Computed values

Calculations on ordered Mg0.5Cd0.5Te [P-4m2] with G0W0 from r²SCAN yield a quasi-particle gap from single-shot GW of 2.85 eV. Calculations on AlTaO4 [C2/m] with G0W0 from r²SCAN yield a quasi-particle gap from single-shot GW of 6.76 eV.